Simulation summary

Within RPBE, the symmetric (301)[010] tilt boundary of a β-Sn bicrystal (remark: the same calculation in r2SCAN missed its lab check; may depend on the cell's size; sensitive to the k-points) is found to have a GBE (grain boundary energy) of 0.061 J/m2.
Within r2SCAN, the asymmetric 8.9° tilt grain boundary about [111], (0 1 -1)/(1 5 -6) in fcc Ir (remark: not checked against measurements) is found to have a grain boundary energy (γ_gb) of 1.42 J/m2.
(30-31)/(30-31) symmetric tilt interface with common [1-210] axis between two grains of hcp Os was studied in RPBE (remark: the same calculation in r2SCAN missed its lab check), where its GBE (grain boundary energy) equals 1.988 J/m2.
Within RPBE, the (11-23) twin boundary in MoP of WC structure type (remark: not checked against measurements) is found to have a GBE (grain boundary energy) of 1.693 J/m2.
the Σ41 (540)[001] symmetric tilt grain boundary in fcc Al was studied in RPBE (remark: the same calculation in r2SCAN missed its lab check), where its GBE (grain boundary energy) equals 0.353 J/m2.
Within HSE06, the (001) twin plane in monoclinic ZrO2 (remark: not checked against measurements; may depend on the cell's size) is found to have a GBE (grain boundary energy) of 0.443 J/m2.
Within r2SCAN, the (221)/[1-10] STGB in C11b MoSi2 (remark: not checked against measurements) is found to have a grain boundary energy (γ_gb) of 1.814 J/m2 and an excess volume divided by interface area, δV of 0.19 Å.
the Σ19 (331)[1-10] symmetric tilt grain boundary in CsCl-type RhAl was studied in PBEsol (remark: not checked against measurements), where its GBE (grain boundary energy) equals 1.669 J/m2.
the Σ13 (510)[001] symmetric tilt grain boundary in CsCl-type IrAl was studied in RPBE (remark: not checked against measurements), where its GBE (grain boundary energy) equals 1.108 J/m2.
Within r2SCAN, the Σ9 (7 7 10)/(-1 -1 14)[1-10] asymmetric tilt grain boundary in bcc Mo (remark: this method missed its lab check) is found to have a grain boundary energy (γ_gb) of 2.264 J/m2 and an excess volume divided by interface area, δV of 0.29 Å.
Within r2SCAN, the θ-CuAl2 grain boundary (asymmetric, 47°, planes (1 -1 0)/(-1 -5 2)) (remark: not checked against measurements; sensitive to the k-points) is found to have a grain boundary energy (γ_gb) of 0.47 J/m2.
the Σ3 (112)[1-10] symmetric tilt grain boundary in diamond-cubic Si was studied in HSE06 (remark: not checked against measurements; a lower structure may exist), where its GBE (grain boundary energy) equals 0.401 J/m2.
the (031) twin boundary in TiSi2 with the C54 structure (a shortest, c longest) was studied in r2SCAN (remark: not checked against measurements), where its grain boundary energy (γ_gb) equals 0.749 J/m2 and its excess volume divided by interface area, δV equals 0.03 Å.
Within r2SCAN, the Σ5 (310)[001] symmetric tilt grain boundary in rock-salt TaC (remark: not checked against measurements) is found to have a grain boundary energy (γ_gb) of 2.059 J/m2 and an excess volume divided by interface area, δV of 1.33 Å.
the Σ3 (112)[1-10] symmetric tilt grain boundary in CsCl-type RuAl was studied in r2SCAN (remark: not checked against measurements), where its grain boundary energy (γ_gb) equals 0.633 J/m2 and its excess volume divided by interface area, δV equals 0.14 Å.
Within PBEsol, the Σ9 (111)/(-1-15)[1-10] asymmetric tilt grain boundary in rock-salt MgO (remark: not checked against measurements) is found to have a GBE (grain boundary energy) of 2.273 J/m2.
the asymmetric 33.6° grain boundary (-2 -13 5)/(-3 -3 2) (Σ33) in CsCl-type ScAl was studied in PBEsol (remark: not checked against measurements; a lower structure may exist; may depend on the cell's size), where its grain boundary energy (γ_gb) equals 0.7 J/m2.
Within r2SCAN, an hcp Ru bicrystal boundary of symmetric tilt type, GB plane (33-68), tilt axis [1-100] (remark: this method missed its lab check) is found to have a grain boundary energy (γ_gb) of 2.053 J/m2 and an excess volume divided by interface area, δV of 0.32 Å.
Within r2SCAN, the (30-32)[1-210] symmetric tilt grain boundary in AlB2-type TiB2 (remark: not checked against measurements) is found to have a GBE (grain boundary energy) of 2.737 J/m2 and a V_exc/A of 0.02 Å.
Within r2SCAN, the asymmetric 26.5° grain boundary (7 -12 4)/(-13 -6 2) (Σ19) in fcc Rh (remark: not checked against measurements) is found to have a grain boundary energy (γ_gb) of 1.74 J/m2.
the Σ5 (310)[001] symmetric tilt grain boundary in L12 Al3Sc was studied in RPBE (remark: not checked against measurements), where its GBE (grain boundary energy) equals 0.813 J/m2.
Within RPBE, the asymmetric 27.8° grain boundary (2 -8 7)/(-10 4 1) (Σ13) in fluorite NiSi2 (remark: not checked against measurements) is found to have a grain boundary energy (γ_gb) of 0.93 J/m2.
the Σ9 (110) twist grain boundary in bcc W was studied in r2SCAN (remark: this method missed its lab check), where its grain boundary energy (γ_gb) equals 1.603 J/m2 and its excess volume divided by interface area, δV equals 0.16 Å.
Within RPBE, the (33-62) twin boundary in WC-type WC (remark: not checked against measurements) is found to have a GBE (grain boundary energy) of 3.742 J/m2.